{"formula": "Ca2OF2", "sg": "Cmmm", "xc": "GLLB-SC", "mean electron mass [electron masses]": 0.66}
{"formula": "MgZnO2", "sg": "Cm", "case": "-1% biaxial strain in the (010) plane", "xc": "DFT (PBEsol)", "mean electron mass [electron masses]": 0.26}
{"formula": "GaB5N3P3", "sg": "P-6m2", "case": "at 2 GPa", "xc": "rev-vdW-DF2", "mean electron mass [electron masses]": 0.37}
{"formula": "YScIn2Al2N6", "sg": "P3m1", "case": "-0.5% uniaxial strain along [0001]", "xc": "DFT (PBEsol)", "mean electron mass [electron masses]": 0.52}
{"formula": "Bi2FeAlO6", "sg": "R-3", "case": "-2% biaxial strain in the (0001) plane", "xc": "DFT (PBEsol)", "remark": "doubtful", "mean electron mass [electron masses]": 2.81}
{"formula": "β-Cu2HgI4", "sg": "I-42m", "case": "+1.2% uniaxial strain along [110]", "xc": "DFT (PBE)", "mean electron mass [electron masses]": 0.19}
{"formula": "Na3AsS4", "sg": "P-43m", "xc": "DFT (PBEsol)", "remark": "doubtful", "mean electron mass [electron masses]": 1.59}
{"formula": "Rh2O3(II)-type indium(III) oxide", "xc": "DFT (PBE)", "mean electron mass [electron masses]": 0.12, "experiment": "In2O3 (Ia-3): electron mass 0.3 m_e (crystalline)"}
{"formula": "Sn2Ge3SiN8", "sg": "Cm", "xc": "DFT (r2SCAN)", "mean electron mass [electron masses]": 0.19}
{"formula": "Cs4HfTiCl12", "sg": "R-3m", "xc": "DFT (PBE)", "remark": "doubtful", "mean electron mass [electron masses]": 6.41}
{"formula": "InGa2AlO6", "sg": "R3", "case": "+1% uniaxial strain along [1-100]", "xc": "DFT (r2SCAN)", "mean electron mass [electron masses]": 0.27}
{"formula": "Pb2GeTe3", "sg": "P3m1", "xc": "DFT (PBE)", "mean electron mass [electron masses]": 0.17}
{"formula": "In3GaAl2N6", "sg": "P3m1", "case": "+1.5% uniaxial strain along [1-100], other dimensions held", "xc": "DFT (PBEsol)", "mean electron mass [electron masses]": 0.10}
{"formula": "Mg2Zn3O5", "sg": "Imm2", "case": "+1% biaxial strain in the (001) plane", "xc": "DFT (PBEsol)", "mean electron mass [electron masses]": 0.24}
{"formula": "zinc silicon nitride", "sg": "R-3m", "case": "+3.6% shear strain between [0001] and [11-20]", "xc": "DFT (r2SCAN)", "mean electron mass [electron masses]": 0.38}
{"formula": "CaCl2-type calcium bromide", "case": "-1% uniaxial strain along [010]", "xc": "DFT (PBEsol)", "mean electron mass [electron masses]": 0.78}